At the HSE06 level, a film with its surfaces parallel to the (100) planes of Ga₂Nb₂Ti (around 14 Å in thickness, indices relative to the ordered structure's axes, outermost Ga exchanged for In) (remark: doubtful) shows a work function Φ of 4.09 eV.

At the WC level, BeCd3Te4 in I-42m (remark: doubtful: it includes the strain energy of another functional's geometry) shows a formation energy of -0.35 eV atom⁻¹.